First-principles data

compound; symmetry; case; method; result; expt.
Mg2ZnO3; Cmmm; Au substituting for Mg (site 1 of 3), 1 in 16; WC; "total magnetization of the cell 1 μB; largest single-site spin moment (m_max) 0.477 μB"; -
vacancy-ordered double perovskite Rb₂HfCl₆; -; Ta on the Hf site (Ta(Hf)), substitution level 1/4; DFT-r2SCAN; "lattice parameter along the a axis 10.17 Å; ⟨d⟩ from the doped site to its 6 NNs 2.412 Å; lattice volume change on a per-atom basis -0.656 %"; -
TiW₂NbO₈; -; thin (010)-oriented layer, ~10 Å thick, indexed on the ordered crystal's axes, outermost O replaced by Se; DFT-HSE06; N(E) within ~0.2 eV of E_F 0.323 states/eV per atom; -
ZnGeN2; R3m; (11-20) surface, 6.4 Å film; DFT-HSE06; calculated smallest direct gap 1.825 eV; bulk ZnGeN2 (Pna21): band gap 3.2 eV